First-principles data

| formula | method | result |
|---|---|---|
| Ba2HfS4 (001) on a SiO2 (001) (P41212) substrate | r2SCAN+rVV10 | shortest distance across 2.12 Å; interface dipole -3.31 eV |
| Cmcm ScSi(111) on Cm ScAl3N4(010) [wurtzite (11-20)] | r2SCAN+rVV10 | shortest distance across 2.02 Å; interface dipole 1.04 eV |
| Pm-3m RuAl(110) on Ia-3 La2O3(110) | r2SCAN+rVV10 | shortest distance across 1.77 Å; interface dipole 2.54 eV |
| Ta (110) on an Ag2SiO3 (010) substrate | r2SCAN+rVV10 | shortest distance across 2.11 Å; interface dipole 0.23 eV |
| Ta2B (101) on a ScVO4 (101) substrate | r2SCAN+rVV10 | shortest distance across 2.00 Å; interface dipole 0.03 eV |
| La2Zr2O7 (110) on a CrSi2 (10-10) substrate | r2SCAN+rVV10 | shortest distance across 1.71 Å |
| TaAs2 (10-1) on a PbSe (100) substrate | r2SCAN+rVV10 | shortest distance across 2.99 Å; interface dipole 0.36 eV |
| P4/mbm Hf3Si2(100) on P63mc InN(10-10) | r2SCAN+rVV10 | shortest distance across 2.01 Å; interface dipole -0.99 eV |
| PtTe2 (0001) on an AlN (0001)A substrate | r2SCAN+rVV10 | shortest distance across 2.01 Å; interface dipole -0.21 eV |
| Sn (100) on a BaO (100) substrate | r2SCAN+rVV10 | shortest distance across 2.05 Å; interface dipole 1.74 eV |
| Ta5B6 (010) on a LuNbO4 (010) substrate | r2SCAN+rVV10 | shortest distance across 2.04 Å |
| LaGa2 (10-11) on a ScAlN2 (110) [wurtzite (10-10)] substrate | r2SCAN+rVV10 | shortest distance across 2.05 Å; interface dipole 1.02 eV |
| Pt2Si (101) on a MoO3 (100) substrate | r2SCAN+rVV10 | shortest distance across 1.67 Å; interface dipole -1.48 eV |
| YGa2 (0001) on an AlF3 (01-12) substrate | r2SCAN+rVV10 | shortest distance across 2.25 Å; interface dipole -2.13 eV |
| P63/mmc Tc(10-10) on F-43m BP(110) | r2SCAN+rVV10 | shortest distance across 2.31 Å; interface dipole -0.85 eV |
| HfRu (110) on a KZnF3 (110) substrate | r2SCAN+rVV10 | shortest distance across 1.99 Å; interface dipole -1.15 eV |
| Au (111) on a Cu2ZnSiS4 (110) substrate | r2SCAN+rVV10 | shortest distance across 2.52 Å; interface dipole 0.46 eV |
| Ti3AlC (100) on an AgIn5Se8 (001) substrate | r2SCAN+rVV10 | shortest distance across 2.58 Å; interface dipole -0.97 eV |
| Pm-3m CoGa(110) on R-3m KPrS2(10-14) | r2SCAN+rVV10 | shortest distance across 2.33 Å; interface dipole 2.04 eV |
| NbIr (101) on an AgInSe2 (101) substrate | r2SCAN+rVV10 | shortest distance across 2.49 Å; interface dipole -0.62 eV |
| MnO (100) on a BP (100) substrate | r2SCAN+rVV10 | shortest distance across 1.40 Å; interface dipole -1.91 eV |
| TaN (10-10) (P-6m2) on an As2Se3 (010) substrate | r2SCAN+rVV10 | shortest distance across 2.85 Å; interface dipole 0.43 eV |
| PtSe2 (0001) on a Li2O (111) substrate | r2SCAN+rVV10 | shortest distance across 2.72 Å; interface dipole 0.97 eV |
| ScPd3 (100) on a CaMg2Sb2 (0001) substrate | r2SCAN+rVV10 | shortest distance across 2.48 Å; interface dipole 1.54 eV |